First-principles data

When C at the Zn position in zincblende zinc(II) selenide (neutral, 1e20 defects/cm³) is calculated with HSE06 (partly with r²SCAN force constants) + T-matrix and Boltzmann transport (remark: the same calculation in r2SCAN missed its lab check; from a small supercell, whose images affect the defect strongly), the reduction of the lattice thermal conductivity at 300 K is 51 % and the added thermal resistivity at 300 K is 59 m K/kW. When Fe at the Ga position in α-gallium(III) oxide (charge +2, 3 unpaired electrons, no free-carrier scattering, 1e20 defects/cm³, averaged over directions) is calculated with HSE06 (partly with r²SCAN force constants) + T-matrix and Boltzmann transport (remark: the same calculation in r2SCAN missed its lab check on dopants that give free carriers; the defect's scattering is probably a little low; leaves out scattering by the defect's spin or reorientation), the reduction of the lattice thermal conductivity at 300 K is 9.4 % and the added thermal resistivity at 300 K is 7.0 m K/kW. When Ru at the Zn position in B4 zinc(II) oxide (charge +2, no free-carrier scattering, 1e20 defects/cm³, averaged over directions) is calculated with r²SCAN + T-matrix and Boltzmann transport (remark: this method missed its lab check on dopants that give free carriers; the defect's scattering is probably a little low), the reduction of the lattice thermal conductivity at 300 K is 44 % and the added thermal resistivity at 300 K is 16 m K/kW. When As at an interstitial site in rocksalt magnesia (charge -1, no free-carrier scattering, 1e20 defects/cm³) is calculated with PBEsol (partly with r²SCAN force constants) + T-matrix and Boltzmann transport (remark: the same calculation in r2SCAN missed its lab check on dopants that give free carriers; the defect's scattering is probably a little low), the reduction of the lattice thermal conductivity at 300 K is 48 % and the added thermal resistivity at 300 K is 17 m K/kW. We ran r²SCAN + T-matrix and Boltzmann transport on Se on O's site in bixbyite In2O3 [Ia-3] (charge +4, Se relaxed off the site, like an interstitial beside a vacancy, no free-carrier scattering, 1e20 defects/cm³) (remark: this method missed its lab check on dopants that give free carriers; the defect's scattering is probably a little low) and found that its reduction of the lattice thermal conductivity at 300 K is 44 % and its added thermal resistivity at 300 K is 59 m K/kW. When Ag on In's site in ZnInGaO4 [R3m] (ordered model, neutral, 2 unpaired electrons, 1e20 defects/cm³, averaged over directions) is calculated with HSE06 (partly with r²SCAN force constants) + T-matrix and Boltzmann transport (remark: the same calculation in r2SCAN missed its lab check; leaves out scattering by the defect's spin or reorientation; the change in the bonds probably reaches beyond the atoms calculated; the real, disordered material conducts heat much less well; probably a little high, from the phonon mesh), the reduction of the lattice thermal conductivity at 300 K is 5.2 % and the added thermal resistivity at 300 K is 2.2 m K/kW. We ran r²SCAN + T-matrix and Boltzmann transport on Mg at the C position in 3C-silicon carbide (charge +1, 1 unpaired electron, Mg relaxed off the site, like an interstitial beside a vacancy, no free-carrier scattering, 1e20 defects/cm³) (remark: this method missed its lab check on dopants that give free carriers; the defect's scattering is probably a little low; leaves out scattering by the defect's spin or reorientation; may not be converged in the phonon mesh; rough, as its electronic state depends on the k-points) and found that its reduction of the lattice thermal conductivity at 300 K is 71 % and its added thermal resistivity at 300 K is 4.8 m K/kW. When Zr on In's site in wurtzite InN [P63mc] (charge +1, no free-carrier scattering, 1e20 defects/cm³, averaged over directions) is calculated with HSE06 (partly with r²SCAN force constants) + T-matrix and Boltzmann transport (remark: the same calculation in r2SCAN missed its lab check on dopants that give free carriers; the defect's scattering is probably a little low), the reduction of the lattice thermal conductivity at 300 K is 31 % and the added thermal resistivity at 300 K is 3.3 m K/kW. We ran r²SCAN + T-matrix and Boltzmann transport on I on C's site in C [Fd-3m] (charge +2, 1 unpaired electron, no free-carrier scattering, 1e20 defects/cm³) (remark: this method missed its lab check on dopants that give free carriers; leaves out scattering by the defect's spin or reorientation) and found that its reduction of the lattice thermal conductivity at 300 K is 86 % and its added thermal resistivity at 300 K is 2.7 m K/kW. When Cu at an interstitial site in cubic indium(III) phosphide [F-43m, no. 216] (charge +1, no free-carrier scattering, 1e20 defects/cm³) is calculated with HSE06 (partly with r²SCAN force constants) + T-matrix and Boltzmann transport (remark: the same calculation in r2SCAN missed its lab check on dopants that give free carriers; the defect's scattering is probably a little low; rough, as it relaxed to another structure than r2SCAN's; that move may be an artifact of one k-point), the reduction of the lattice thermal conductivity at 300 K is 61 %. When Ta at the Al position in cubic aluminium phosphide (charge +2, no free-carrier scattering, 1e20 defects/cm³) is calculated with HSE06 (partly with r²SCAN force constants) + T-matrix and Boltzmann transport (remark: the same calculation in r2SCAN missed its lab check on dopants that give free carriers; the defect's scattering is probably a little low; from a small supercell, whose images affect the defect strongly), the reduction of the lattice thermal conductivity at 300 K is 70 % and the added thermal resistivity at 300 K is 22 m K/kW. When H at the P position in cubic boron phosphide (charge +2, H relaxed off the site, no free-carrier scattering, 1e20 defects/cm³) is calculated with PBEsol (partly with r²SCAN force constants) + T-matrix and Boltzmann transport (remark: the same calculation in r2SCAN missed its lab check on dopants that give free carriers; from a small supercell, whose images affect the defect strongly), the reduction of the lattice thermal conductivity at 300 K is 74 % and the added thermal resistivity at 300 K is 5.8 m K/kW. When Cr at an interstitial site in wurtzite aluminum nitride (charge +3, 3 unpaired electrons, no free-carrier scattering, 1e20 defects/cm³, averaged over directions) is calculated with HSE06 (partly with r²SCAN force constants) + T-matrix and Boltzmann transport (remark: the same calculation in r2SCAN missed its lab check on dopants that give free carriers; the defect's scattering is probably a little low; leaves out scattering by the defect's spin or reorientation), the reduction of the lattice thermal conductivity at 300 K is 59 % and the added thermal resistivity at 300 K is 4.2 m K/kW. When Cu at an interstitial site in corundum (aluminum oxide) (charge +2, 1 unpaired electron, no free-carrier scattering, 1e20 defects/cm³, averaged over directions) is calculated with PBEsol (partly with r²SCAN force constants) + T-matrix and Boltzmann transport (remark: the same calculation in r2SCAN missed its lab check on dopants that give free carriers; the defect's scattering is probably a little low; leaves out scattering by the defect's spin or reorientation; sensitive to a small gap between the defect's levels), the reduction of the lattice thermal conductivity at 300 K is 31 % and the added thermal resistivity at 300 K is 12 m K/kW. When Bi at the Ga position in wurtzite gallium(III) nitride [P63mc, no. 186] (charge +2, no free-carrier scattering, 1e20 defects/cm³, averaged over directions) is calculated with PBEsol (partly with r²SCAN force constants) + T-matrix and Boltzmann transport (remark: the same calculation in r2SCAN missed its lab check on dopants that give free carriers; the defect's scattering is probably a little low; from a small supercell, whose images affect the defect strongly), the reduction of the lattice thermal conductivity at 300 K is 61 % and the added thermal resistivity at 300 K is 7.1 m K/kW. We ran r²SCAN + T-matrix and Boltzmann transport on O at the Ge position in zincblende GeSi (ordered model, charge -1, 1 unpaired electron, O relaxed off the site, like an interstitial beside a vacancy, no free-carrier scattering, 1e20 defects/cm³) (remark: this method missed its lab check on dopants that give free carriers; leaves out scattering by the defect's spin or reorientation; the real, disordered material conducts heat much less well) and found that its reduction of the lattice thermal conductivity at 300 K is 74 % and its added thermal resistivity at 300 K is 22 m K/kW.